First-principles data

PET-OMat-S (machine-learned potential) run on Ni8Cu2Au in C2/m finished: bulk modulus B0 = 184 GPa
PET-OMAD-S (machine-learned potential) run on V4InC2Sb in P-6m2, Zn substituting for In, 1 in 4 finished: ΔE_sub = 0.1 eV
PBEsol run on Cd2In2O5 in R3m, neutral In vacancy (5-fold site), 36-atom cell finished: total magnetization of the cell = 3 Bohr magnetons, maximum spin magnetic moment on a single atom = 0.299 Bohr magnetons
HSE06 run on LiTaIrAl (110) in F-43m, No. 216, 19.4 Å film finished: work function = 3.8 eV
HSE06 run on Cu9SbAs2S12 in I-42m, No. 121, Ge_As defect, 1 in 4 finished: ΔE_sub = -0.6 eV
r2SCAN run on TaIr in Pmma, No. 51, Pt_Ir defect (site 2 of 2), 1 in 12 finished: a-axis lattice constant = 13.78 angstrom, b-axis lattice constant = 2.856 angstrom, length of lattice vector c = 4.839 angstrom, ⟨dNN⟩ (dopant site, 12-fold coordination) = 2.827 angstrom, per-atom volume change ΔV/V0 = 0.088 %
HSE06 run on WMo5N3 in P3m1, No. 156, neutral Mo_W defect, 36-atom cell finished: electronic density of states near the Fermi level (within about 0.4 eV) = 0.412 states/eV per atom
r2SCAN run on BaIrPtGa2 (100) in P4/nmm, No. 129, 10.9 Å film finished: electronic density of states near the Fermi level (within about 0.2 eV) = 0.449 states/eV per atom
r2SCAN run on BaNbRhO6 (11-20) in P312, No. 149, 7.9 Å film finished: specific surface energy = 0.6 J m-2
SOGGA run on HfTi5N6 in P4/mmm, No. 123, neutral Hf_Ti defect (site 2 of 3), 48-atom cell, from the pure elements (remark: doubtful: it includes the strain energy of another functional's geometry) finished: E_form = -0.1 eV
rVV10 run on InGa2TeSe2 in P1, No. 1, I_Se defect (site 4 of 4), 1 in 12 (remark: doubtful) finished: ΔE_sub = 0.6 eV
sX-LDA run on Rb2Te5 (110) in C2/m, No. 12, 20.2 Å film finished: EA = 3.0 eV